{"compound": "bimolecular oxidative-addition reaction between Ru(CH2CHCHCH2)(CO)2(g) and HCl(g) producing RuH(CH2CHCHCH2)Cl(CO)2(g)", "method": "ωB97X-D3(BJ)", "remark": "a species has a lower, rearranged form; the path may end in a higher isomer of the product", "r_Cl–H (broken bond, product geometry) [Å]": 4.00, "Cl–H Mayer bond order in the product (broken bond)": 0.03, "product Ru-Cl bond length (bond formed by the reaction) [Å]": 2.46, "Mayer bond index for the Ru-Cl bond formed in the product": 0.81, "product Ru-H bond length (bond formed by the reaction) [Å]": 1.59, "Mayer bond index for the Ru-H bond formed in the product": 0.79}
{"compound": "(111) surface of germanium with every outermost atom terminated by a single fluorine atom", "system": "etch step (*Ge)2GeF2 + HF(g) → (*Ge)GeF3 + *GeH (HF breaking the Ge-Ge back bond; once the site has reacted with 1 F2), in-plane cell area of 1.25 nm²", "method": "rev-vdW-DF2//r²SCAN+rVV10", "remark": "not checked against measurements; an adsorbed atom starts beneath the surface; other bonds change too", "product energy relative to the separated reactants [eV]": 0.14}